First-principles data

Task: estimate the DFT-HSE06 result for BaMgSe2 (Cmcm) (on the lattice of BaMgS2).
Answer: ⟨dNN⟩ 2.639 angstrom and average Se-site bond length (2 nearest neighbors) 2.471 angstrom

Q: What does DFT-r2SCAN give for NbAg4 (I4/m) (-3% biaxial strain in the (001) plane, other dimensions held)?
A: The ⟨dNN⟩ is 2.777 angstrom, the smallest first-neighbour distance of niobium is 2.785 angstrom and the longest Nb bond length in the first coordination shell is 2.872 angstrom.

Q: What does DFT-PBEsol give for tetragonal K2TiH5 (P4/mmm) (fixed K2CrH5 cell)?
A: The ⟨dNN⟩ is 2.053 angstrom and the average Ti-site bond length (6 nearest neighbors) is 1.819 angstrom.

Task: estimate the DFT-HSE06 result for tetragonal AuCuAl2Se4 (I-4) (+2.25% shear deformation between [100] and [001]).
Answer: ⟨dNN⟩ 2.429 angstrom, smallest first-neighbour distance of gold 2.580 angstrom and longest Au bond length in the first coordination shell 2.636 angstrom